Computed values

ScAuS2 (#156) | HSE06 | energy of formation -1.21 eV per atom
InAl3SbAs3 (#156) | PBEsol | energy of formation -0.26 eV per atom
TiPt2Ge3 (Pm) | MS-PBEl (remark: doubtful: it includes the strain energy of another functional's geometry) | energy of formation -0.49 eV per atom
CsRbAu2H6 (#119) | optPBE-vdW | energy of formation -0.22 eV per atom
InB4N2As3 (#160) | HSE06 (remark: doubtful: it includes the strain energy of another functional's geometry) | energy of formation 0.14 eV per atom
ordered Mg0.4Zn0.6O (#139) | PBEsol | energy of formation -1.93 eV per atom
Ruddlesden-Popper Rb3Cd2Cl7 | optB88-vdW | energy of formation -1.81 eV per atom
Cd6TeSe5 (Cm) | PBEsol | energy of formation -0.53 eV per atom
Ga7AsSb6 (#160) | PBEsol | energy of formation -0.14 eV per atom
Cd3Zr (#123) | r2SCAN | energy of formation -0.11 eV per atom
OsTlCl6 (#166) | HSE06 | energy of formation -0.66 eV per atom
MgZn5S5Se (#8) | LAK (remark: doubtful: it includes the strain energy of another functional's geometry) | energy of formation -1.16 eV per atom
InGa2PAs2 (#44) | LDA | energy of formation -0.29 eV per atom
In3N2P (P31m) | PET-OMat-S (machine-learned potential) | energy of formation 0.05 eV per atom
Mg2CdTe3 (#36) | vdW-DF3-opt1 | energy of formation -0.70 eV per atom
MgSn2Bi2 (#36) | vdW-DF3-opt2 | energy of formation -0.02 eV per atom